We ran DD-r²SCAN on the complex formed by an aluminum-for-germanium substitution and a nitrogen-for-oxygen substitution in argutite (GeO2) (lowest-energy configuration for each charge state) (remark: depends on the cell's size; not checked against measurements) and found that its relaxation volume (charge +4, Fermi level at the valence band top) is 14.8 Å³, its relaxation volume (charge +4, Fermi level at the conduction band bottom) is 48.3 Å³, its slope of the formation energy with tensile biaxial strain in the (001) plane (charge +4, Fermi level at the valence band top) is -402 meV/%, its slope of the formation energy with tensile strain under uniaxial stress along [100] (charge +4, Fermi level at the valence band top, minimum over orientations) is -173 meV/% and its slope of the formation energy with tensile strain under uniaxial stress along [100] (charge +4, Fermi level at the valence band top, maximum over orientations) is -37 meV/%.
When Cl on O's site next to Y on Al's site in α-Al2O3 (R-3c) (charge 0, spin 1/2, about C1 symmetry, nucleus: Al with 6 O at 1.83 to 2.02 Å, 2.89 Å from the atom with the most spin) is calculated with PBEsol on HSE06 geometries (remark: this charge is never the stable one; the sign means little, as η is near 1), the quadrupole coupling eQVzz/h of ²⁷Al is -3.45 MHz.